{"formula": "ordered Sn0.3Ge0.3Si0.4", "sg": "Cm", "case": "V_{Ge}⁰ (next to 1 Ge and 3 Si), 30-atom cell, from the pure elements", "xc": "PET-OMAD-S (machine-learned potential)", "remark": "doubtful: a label or description may not fit the structure that was computed", "E_f [eV]": 1.55}
{"formula": "PtTiNb2S8", "sg": "P3m1", "case": "O_{i}⁰, 36-atom cell, from the pure elements", "xc": "rVV10", "E_f [eV]": -0.54}
{"formula": "ordered Cd0.25Hg0.75Se0.25Te0.75", "sg": "Amm2", "case": "Hg_{Se}⁰, 32-atom cell, from the pure elements", "xc": "LDA", "remark": "doubtful: it includes the strain energy of another functional's geometry", "E_f [eV]": 2.54}
{"formula": "Ba3Zn2Sn2", "sg": "C2/m", "case": "V_{Sn}⁰, 28-atom cell, from the pure elements", "xc": "HSE06", "remark": "doubtful: it includes the strain energy of another functional's geometry", "E_f [eV]": 1.67}
{"formula": "TiCu6Al6", "sg": "C2/m", "case": "neutral Cu-on-Al antisite (site 1 of 3), 26-atom cell, from the pure elements", "xc": "PBEsol", "E_f [eV]": 0.70}
{"formula": "TiTa2Nb3C3", "sg": "R3", "case": "N_{i}⁰, 36-atom cell, from the pure elements", "xc": "HSE06", "remark": "doubtful: it includes the strain energy of another functional's geometry", "E_f [eV]": -2.26}
{"formula": "MgInAlO4", "sg": "Cm", "case": "O_{i}⁰, 28-atom cell, from the pure elements", "xc": "LAK", "remark": "doubtful: it includes the strain energy of another functional's geometry", "E_f [eV]": 1.39}
{"formula": "Hf3Rh3Ni2B", "sg": "P-62m", "case": "V_{Ni}⁰, 27-atom cell, from the pure elements", "xc": "PBEsol", "E_f [eV]": 1.69}
{"formula": "PbC4O4", "sg": "I41/amd", "case": "neutral O interstitial, 36-atom cell, from the pure elements", "xc": "rev-vdW-DF2", "remark": "doubtful: it includes the strain energy of another functional's geometry", "E_f [eV]": 2.50}
{"formula": "Ti8Ru3Pd", "sg": "P4/mmm", "case": "V_{Ti}⁰ (site 3 of 4), 48-atom cell, from the pure elements", "xc": "PET-MAD-S 1.6 (machine-learned potential)", "E_f [eV]": 3.39}
{"formula": "Sr4ZnIn", "sg": "P4/mmm", "case": "B_{i}⁰, 24-atom cell, from the pure elements", "xc": "r2SCAN", "E_f [eV]": 1.36}
{"formula": "ordered AgBr0.75I0.25", "sg": "I-42m", "case": "V_{Br}⁰ (site 1 of 2), 32-atom cell, from the pure elements", "xc": "PET-OMat-S (machine-learned potential)", "E_f [eV]": 2.23}
{"formula": "ordered Hg0.5Zn0.5Se0.75Te0.25", "sg": "R3m", "case": "V_{Zn}⁰ (site 1 of 2), 32-atom cell, from the pure elements", "xc": "HSE06", "remark": "doubtful: it includes the strain energy of another functional's geometry", "E_f [eV]": 3.24}
{"formula": "ordered Mg0.125Cd0.375Hg0.5Te", "sg": "Pm", "case": "V_{Cd}⁰ (site 3 of 3), 32-atom cell, from the pure elements", "xc": "HSE06", "remark": "doubtful: it includes the strain energy of another functional's geometry", "E_f [eV]": 3.27}
{"formula": "ZrRuAl", "sg": "Cmcm", "case": "Ru_{Al}⁰, 36-atom cell, from the pure elements", "xc": "HSE06", "remark": "doubtful: it includes the strain energy of another functional's geometry", "E_f [eV]": 1.91}
{"formula": "MgAg6Al", "sg": "P4/mmm", "case": "neutral Mg-on-Al antisite, 32-atom cell, from the pure elements", "xc": "GAM", "remark": "doubtful: it includes the strain energy of another functional's geometry", "E_f [eV]": -0.23}
{"formula": "AgAl5", "sg": "P3m1", "case": "neutral Al interstitial, 48-atom cell, Al-rich", "xc": "r2SCAN+SOC", "remark": "doubtful: it includes the strain energy of another functional's geometry", "E_f [eV]": 2.31}
{"formula": "VPt4Pd2", "sg": "C2/m", "case": "neutral vanadium on the Pt site (next to 3 Pd, 8 Pt and 1 V), 28-atom cell, from the pure elements", "xc": "r2SCAN", "E_f [eV]": -1.15}
{"formula": "In2NAs", "sg": "P1", "case": "neutral N vacancy (site 2 of 3), 24-atom cell, from the pure elements", "xc": "PET-OMat-S+D3(BJ) (machine-learned potential)", "E_f [eV]": 1.14}
{"formula": "NbMo4SSe9", "case": "neutral Se vacancy (site 2 of 5) in a sheet, 30-atom cell, from the pure elements", "xc": "PET-OMat-S (machine-learned potential)", "E_f [eV]": 2.84}
{"formula": "ScZn3GaO6", "sg": "R3m", "case": "Ga_{Zn}⁰ (site 3 of 3), 33-atom cell, from the pure elements", "xc": "SevenNet-0 (machine-learned potential)", "E_f [eV]": -0.08}
{"formula": "Ba2Ag6As5", "sg": "I4/mmm", "case": "neutral As vacancy (site 1 of 3), 26-atom cell, from the pure elements", "xc": "HSE06", "remark": "doubtful: it includes the strain energy of another functional's geometry", "E_f [eV]": 1.25}
{"formula": "ordered ZnS0.5Se0.5", "sg": "P1", "case": "V_{S}⁰ (site 3 of 3), 36-atom cell, from the pure elements", "xc": "HSE06", "remark": "doubtful: it includes the strain energy of another functional's geometry", "E_f [eV]": 3.87}
{"formula": "In7GaAs5Sb3", "sg": "R3m", "case": "neutral As interstitial, 48-atom cell, from the pure elements", "xc": "r2SCAN", "E_f [eV]": 2.47}